Simulation summary

Within DFT (r2SCAN), H in an interstitial position in germanium (experimental lattice constants, q = +1) is found to have an avg. Bader charge (2 Ge sites, 1.7 Å from defect center) of 0.20 e, an avg. Bader charge (6 Ge sites, 3.2 Å from defect center) of 0.00 e and an avg. Bader charge (7 Ge sites, 4.2 Å from defect center) of 0.01 e.